DFT results

MoCo2 (space group Fd-3m), +0.75% uniaxial strain along [001]; MACE-MPA-0 (machine-learned potential); volume 12.1 Å3/atom
Cs4PbSnSe6 (cesium lead tin selenide) (space group Cm), +2% (001) biaxial strain; HSE06@PBE; computed direct gap Eg,dir 1.929 eV